First-principles data

compound & symmetry & case & theory & remark & change in unrelaxed cleavage energy per C atom with respect to the pristine crystal [eV] & ideal cleavage strength (rigid separation, estimated at the opening where the r2SCAN stress peaks) [GPa] & relative shift of the maximum traction from the pure-crystal value, estimated at the opening of maximum traction in r2SCAN [%] \\
\hline
MoSi2 & I4/mmm & cleavage through a sheet of interstitial C in the (001) plane, C11b structure, 2.44 C per nm² or 1 per 4 primitive cells of the plane, neutral cell, cut between atomic planes 1.33 Å apart, with Si outermost on both sides & RPBE on rescaled r2SCAN geometries & not checked against measurements & -2.77 & 27.5 & -14.6 \\